First-principles data

Pd3Pt3CoAl2 (Cm) / EAM (force field) (remark: doubtful: it relaxed to a cell whose proportions differ from the given one's by over 8%) / ΘD (elastic) 299.9 K
Ag3Zn2F8 (C2/m) / DFT (PBEsol) / ΘD (elastic) 172.1 K
ScNi3PtAu (R3m) / MACE-MPA-0 (machine-learned potential) / ΘD (elastic) 334.8 K
AuCu2Mg (F222) / DFT (PBEsol) / ΘD (elastic) 268.8 K
Rb2KAt3 (P-3m1) / DFT (PBEsol) / ΘD (elastic) 91.86 K
Zr2TiCu (P4/mmm) / DFT (PBEsol) / ΘD (elastic) 332.7 K
Cu4Ag4Al (Cm) / PET-OMat-S (machine-learned potential) / ΘD (elastic) 243.4 K
RhPtPd2Ga2 (Pmc2_1) / DFT (PBEsol) / ΘD (elastic) 313.6 K